Simulation summary

Mo3W5N8 [C2/m] by GGA-PBEsol -> heat of formation -0.47 eV per atom
lizardite (H4Mg3O9Si2) [P31m] by LDA (remark: doubtful: it includes the strain energy of another functional's geometry) -> heat of formation -2.52 eV per atom [lab value: H4Mg3O9Si2 (phase not stated): formation enthalpy -4361.7 kJ/mol (298 K)]
Re2SeTe3 [P-1] by BEEF-vdW (remark: doubtful: it includes the strain energy of another functional's geometry) -> heat of formation -0.10 eV per atom
ordered CaIrGa0.5Al0.5 [C2/c] by HSE (remark: doubtful: it includes the strain energy of another functional's geometry) -> heat of formation -0.65 eV per atom
Ni2PtW [I-4m2] by MACE-MPA-0 (machine-learned potential) -> heat of formation -0.20 eV per atom
MnFeCo3NiPd2 [C2/m] by MACE-MPA-0 (machine-learned potential) -> heat of formation 0.01 eV per atom
C3Ge2Si4Sn [Cm] by r²SCAN -> heat of formation 0.29 eV per atom
O6Ra2SbSc [Fm-3m] by HSE -> heat of formation -2.71 eV per atom